First-principles data

Crystal	Space group	System	Method	Remark	¹⁷O HFC principal value A$_{ii}$ (lowest in magnitude) [MHz]	Principal component of A(¹⁷O) with the second-largest magnitude [MHz]	Largest-magnitude principal value of the ¹⁷O hyperfine tensor [MHz]	Core-polarisation term of the isotropic ¹⁷O HFCC [MHz]
alpha-quartz SiO2	P3221	Nb on Si's site, charge -1, spin 1, about C2 symmetry, nucleus: O with 1 Si at 1.58 Å and 1 Nb at 1.97 Å, 1.97 Å from the atom with the most spin, mean of 2 alike	DFT-HSE06	-	-0.29	3.78	7.00	1.89
monoclinic HfO$_2$	P2$_1$/c, #14	nearest-neighbor H$_\text{i}$–V$_\text{O}$ pair, charge -2, spin 1/2, on the O site with 4 Hf at a mean 2.20 Å, about C1 symmetry, nucleus: O with 4 Hf at 2.11 to 2.27 Å, 2.27 Å from the atom with the most spin	DFT-HSE06	-	-2.93	-3.34	-11.8	1.43
α-Al$_2$O$_3$	R$\bar{3}$c, #167	V$_\text{Al}$, charge +2, spin 3/2, about C1 symmetry, nucleus: O with 1 O at 1.48 Å and 2 Al at 2.07 to 2.08 Å, 2.71 Å from the atom with the most spin	DFT-HSE06	a lower, rearranged state exists; the state is in doubt	-1.75	-5.35	-8.98	2.95